Simulation summary

r²SCAN+rVV10 run on bare (111) face of copper, reaction CoCp(CO)2 → Co(C5H5)(CO)* + CO* (CoCp(CO)2 = dicarbonyl(cyclopentadienyl)cobalt) at a full inhibitor layer of acetylacetone (enol) (bound by Hacac → C5H7O2* + ½ H2; 2.7 per nm²), 1.48 nm² cell (remark: the inhibitors move aside, over an unknown barrier) finished: Bader charge of the reacting Co atom at the transition state = 0.57 e, Bader charge of the reacting C atom at the transition state = 0.62 e
transition-state theory on rev-vdW-DF2//r²SCAN+rVV10 run on Cl-terminated monoclinic HfO2(-111) (2.3 terminal and 6.9 bridging Cl nm⁻²), methoxo(methyl)bis(methylcyclopentadienyl)hafnium adsorbed, 1.31 nm² cell (remark: not checked against measurements; includes the strain of a crowded layer) finished: log10[k_des,mol (s⁻¹)] at 150 °C = 12.0